DFT results

compound  symmetry  method  result
Pt₈In₂Bi  P4/mmm  PET-OMAD-S (machine-learned potential)  lowest optical phonon at the zone centre (negative if imaginary) 44.77 cm⁻¹
HfTi₂ZrO₈  Pmm2  DFT-PBEsol  lowest optical phonon at the zone centre (negative if imaginary) -141.0 cm⁻¹; mean electronic relative permittivity 5.424; long-wavelength refractive index (mean over directions) 2.329